formula & symmetry & system & method & result \\
\hline
BaMg2Cu2 & I4/mmm & +1.5% uniaxial strain along [001] & PET-OMat-S (machine-learned potential) & lowest optical phonon at the zone centre (negative if imaginary) 90.22 cm⁻¹ \\
MoGeSi & C2/c & - & mBEEF & density of states within about 0.2 eV of the Fermi level 0.249 states/eV per atom \\